First-principles data

Calculations on the reaction Mo(CO)6 → Mo(CO)5* + CO on Cu$_{2}$O(100) model of the Cu native oxide, with 5.6 bridging OH sites per nm² (1.43 nm² surface unit cell) with r2SCAN+rVV10 yield a d$_{TS}$(Mo–O) of the bond formed in the reaction of 2.61 angstrom, a d$_{TS}$(Mo–C) of the bond cleaved in the reaction of 2.62 angstrom, a lower bound on the imaginary frequency along the reaction coordinate at the transition state of 71 cm⁻¹ and a zero-point energy of the transition state less that of the separated reactants of -0.02 eV.
Calculations on the reaction MoO2Cl2 → MoO2Cl* + Cl* on hydroxylated ZrO$_{2}$($\bar{1}$11) in the monoclinic phase, with 4.5 bridging OH/nm² (1.33 nm² surface unit cell) with r2SCAN+rVV10 (remark: other bonds change too) yield a d$_{TS}$(Mo–O) of the bond formed in the reaction of 1.81 angstrom, a d$_{TS}$(Cl–Zr) of the bond formed in the reaction of 2.76 angstrom, a d$_{TS}$(Mo–Cl) of the bond cleaved in the reaction of 2.78 angstrom and a lower bound on the imaginary frequency along the reaction coordinate at the transition state of 64 cm⁻¹.
With r2SCAN+rVV10, we obtain for the reaction Mo(CO)6 → Mo(CO)5* + CO on methylated amorphous SiO2 (a model of SiOCH), with 2.8 Si-CH3 and 1.4 OH per nm² (1.45 nm² cell) (remark: one patch of a glass that a learned potential made; the slab may have a lower form) a d$_{TS}$(Mo–O) of the bond formed in the reaction of 2.89 angstrom, a d$_{TS}$(Mo–C) of the bond cleaved in the reaction of 3.10 angstrom, a lower bound on the imaginary frequency along the reaction coordinate at the transition state of 87 cm⁻¹ and a zero-point energy of the transition state less that of the separated reactants of -0.03 eV.
With r2SCAN+rVV10, we obtain for the reaction Mo(CO)6 → Mo(CO)5* + CO on TiN(111) covered by a complete O layer continuing the N sublattice, with H on one third of the O atoms (0.93 nm² surface unit cell) (remark: the saddle may be that of another motion) a d$_{TS}$(Mo–O) of the bond formed in the reaction of 3.80 angstrom, a d$_{TS}$(Mo–C) of the bond cleaved in the reaction of 3.42 angstrom, a lower bound on the imaginary frequency along the reaction coordinate at the transition state of 38 cm⁻¹ and a zero-point energy of the transition state less that of the separated reactants of -0.02 eV.
Calculations on the reaction MoOCl4 → MoCl4* + O* on amorphous-like RuO$_{2}$ layer on Ru(0001) with 3.8 surface OH per nm² (modelling Ru's native oxide) (1.57 nm² surface unit cell) with r2SCAN+rVV10 (remark: one patch of a glass that a learned potential made; the reference surface relaxed to a lower form; the surface rearranged as it relaxed) yield a d$_{TS}$(Mo–O) of the bond cleaved in the reaction of 2.92 angstrom and a lower bound on the imaginary frequency along the reaction coordinate at the transition state of 22 cm⁻¹.